L21 Cu2MnAl by r2SCAN meta-GGA -> ratio of the second-largest to the largest principal plasma energy 1, solar absorption efficiency of a flat surface 35 %, T_vis (daylight, 10 nm thick film) 57 %, −ε′/ε″ (633 nm) 1.33, spectral reflectance at 633 nm 70 %, absolute reflectance anisotropy between polarizations at 633 nm 0 points
tetragonal Zr4AgIn3 (I4/mmm, No. 139) by r2SCAN meta-GGA -> ratio of the second-largest to the largest principal plasma energy 1, solar absorption efficiency of a flat surface 45 %, T_vis (daylight, 10 nm thick film) 31 %, −ε′/ε″ (633 nm) 0.00, spectral reflectance at 633 nm 45 %, absolute reflectance anisotropy between polarizations at 633 nm 1 points
trigonal Fe5Sn (P-3m1, No. 164) by r2SCAN+rVV10 -> ratio of the second-largest to the largest principal plasma energy 1, solar absorption efficiency of a flat surface 39 %, T_vis (daylight, 10 nm thick film) 29 %, −ε′/ε″ (1550 nm) 0.67, spectral reflectance at 1550 nm 78 %, absolute reflectance anisotropy between polarizations at 1550 nm 1 points
rhombohedral Mo3S4 (R-3, No. 148) by r2SCAN meta-GGA -> ratio of the second-largest to the largest principal plasma energy 1, solar absorption efficiency of a flat surface 59 %, T_vis (daylight, 200 nm thick film) 0.00 %, −ε′/ε″ (555 nm) 0.00, spectral reflectance at 555 nm 41 %, absolute reflectance anisotropy between polarizations at 555 nm 0 points
monoclinic Mo9NiSi6 (Cm, No. 8) by r2SCAN+rVV10 -> ratio of the second-largest to the largest principal plasma energy 0.96, solar absorption efficiency of a flat surface 39 %, T_vis (daylight, 10 nm thick film) 19 %, −ε′/ε″ (633 nm) 0.01, spectral reflectance at 633 nm 58 %, absolute reflectance anisotropy between polarizations at 633 nm 4 points
tetragonal La4Cu3Bi8 (P-4m2, No. 115) by r2SCAN meta-GGA -> ratio of the second-largest to the largest principal plasma energy 1, solar absorption efficiency of a flat surface 45 %, T_vis (daylight, 200 nm thick film) 0.00 %, −ε′/ε″ (555 nm) 0.00, spectral reflectance at 555 nm 46 %, absolute reflectance anisotropy between polarizations at 555 nm 3 points
Mg2Cu3Ge (P63/mmc) by r2SCAN meta-GGA -> ratio of the second-largest to the largest principal plasma energy 0.67, solar absorption efficiency of a flat surface 37 %, T_vis (daylight, 10 nm thick film) 15 %, −ε′/ε″ (633 nm) 0.06, spectral reflectance at 633 nm 60 %, absolute reflectance anisotropy between polarizations at 633 nm 4 points
tetragonal Fe3Ni2 (P4/mmm, No. 123) by r2SCAN+rVV10 -> ratio of the second-largest to the largest principal plasma energy 1, solar absorption efficiency of a flat surface 35 %, T_vis (daylight, 10 nm thick film) 18 %, −ε′/ε″ (633 nm) 0.10, spectral reflectance at 633 nm 61 %, absolute reflectance anisotropy between polarizations at 633 nm 8 points